DFT results

gaseous SH
functional: ωB97M-V//PBE0-D3(BJ)
ground-state spin multiplicity: 2

gaseous TaO(NH2)⁻, anion of: amidooxotantalum
functional: ωB97M-V//ωB97X-D3(BJ)
spin multiplicity of the ground state: 2

gaseous MoSCl2, name: dichlorosulfidomolybdenum
functional: ωB97M-V//ωB97X-D3(BJ)
spin multiplicity of the ground state: 3

gaseous Mo(NH2)(OH)Cl3
functional: ωB97M-V//ωB97X-D3(BJ)
ground-state spin multiplicity: 2

gaseous CrOCl2
functional: ωB97M-V//ωB97X-D3(BJ)
ground-state spin multiplicity: 3

gaseous LuBr2⁻, anion of: lutetium dibromide
functional: ωB97M-V//ωB97X-D3(BJ)
spin multiplicity of the ground state: 1

gaseous WOBr3
functional: ωB97M-V//PBE0-D3(BJ)
ground-state spin multiplicity: 2

gaseous IrF5
functional: ωB97M-V//ωB97X-D3(BJ)
remark: a ground state's spin is unsure
ground-state spin multiplicity: 3

gaseous CrO2(OH)⁺, cation of: hydroxodioxochromium
functional: ωB97M-V//ωB97X-D3(BJ)
spin multiplicity of the ground state: 1

gaseous TaCl3I⁺, cation of: trichloroiodotantalum
functional: ωB97M-V//ωB97X-D3(BJ)
spin multiplicity of the ground state: 1

gaseous HfF2(NH3), name: amminedifluorohafnium
functional: ωB97M-V//ωB97X-D3(BJ)
remark: the spin-orbit correction may lower a closed shell slightly too much
spin multiplicity of the ground state: 1

gaseous MoCpH(CO)3⁻, rearranged, anion of: tricarbonyl(cyclopentadienyl)hydridomolybdenum
functional: ωB97M-V//ωB97X-D3(BJ)
spin multiplicity of the ground state: 2

gaseous RuCl2(NH2), name: amidodichlororuthenium
functional: ωB97M-V//ωB97X-D3(BJ)
spin multiplicity of the ground state: 2

gaseous MoCl3(NCMe)2⁺, cation of: bis(acetonitrile)trichloromolybdenum
functional: ωB97M-V//ωB97X-D3(BJ)
spin multiplicity of the ground state: 3

gaseous Mn(EtCp)2
functional: ωB97M-V//PBE0-D3(BJ)
remark: a ground state's spin is unsure
ground-state spin multiplicity: 2

gaseous W(OH)5
functional: ωB97M-V//PBE0-D3(BJ)
ground-state spin multiplicity: 2

gaseous Ru(CO)3(CNMe)⁺, cation of: tricarbonyl(methyl isocyanide)ruthenium
functional: ωB97M-V//ωB97X-D3(BJ)
spin multiplicity of the ground state: 2

gaseous NiH(acac), name: (acetylacetonato)hydridonickel
functional: ωB97M-V//ωB97X-D3(BJ)
spin multiplicity of the ground state: 3

gaseous RhMe(CO)4, name: tetracarbonyl(methyl)rhodium
functional: ωB97M-V//ωB97X-D3(BJ)
spin multiplicity of the ground state: 1

gaseous MoH2(HCOO)Cp
functional: ωB97M-V//ωB97X-D3(BJ)
remark: a ground state's spin is unsure
ground-state spin multiplicity: 3

gaseous NiCl2
functional: ωB97M-V//PBE0-D3(BJ)
ground-state spin multiplicity: 3

gaseous [Cu(iPr-fmd)]2, iPr-fmd: N,N'-diisopropylformamidinato
functional: ωB97M-V//PBE0-D3(BJ)
ground-state spin multiplicity: 1

gaseous NiH(NH2)Cl2
functional: ωB97M-V//ωB97X-V
remark: spin-contaminated; a species has a lower, rearranged form
ground-state spin multiplicity: 1

gaseous WFCl4⁻, anion of: tetrachlorofluorotungsten
functional: ωB97M-V//ωB97X-D3(BJ)
spin multiplicity of the ground state: 3

gaseous tBu-amd⁺, rearranged, cation of: the neutral radical of the N,N'-di-tert-butylacetamidinato ligand
functional: ωB97M-V//ωB97X-D3(BJ)
spin multiplicity of the ground state: 1

gaseous Zn(NEt2)⁺, cation of: (diethylamido)zinc
functional: ωB97M-V//ωB97X-D3(BJ)
remark: the ion is at best metastable
spin multiplicity of the ground state: 3

gaseous Al(allyl), name: (allyl)aluminium
functional: ωB97M-V//ωB97X-D3(BJ)
spin multiplicity of the ground state: 1

gaseous Co(dmap)2, dmap: 1-dimethylamino-2-propoxo
functional: ωB97M-V//PBE0-D3(BJ)
ground-state spin multiplicity: 2

gaseous VHCl3
functional: ωB97M-V//PBE0-D3(BJ)
ground-state spin multiplicity: 2

gaseous SiBr(OMe), name: bromo(methoxo)silicon
functional: ωB97M-V//ωB97X-D3(BJ)
spin multiplicity of the ground state: 1

gaseous MoCpBr⁺, cation of: bromo(cyclopentadienyl)molybdenum
functional: ωB97M-V//ωB97X-D3(BJ)
spin multiplicity of the ground state: 4

gaseous ZrClBr2⁺, cation of: dibromochlorozirconium
functional: ωB97M-V//ωB97X-D3(BJ)
spin multiplicity of the ground state: 1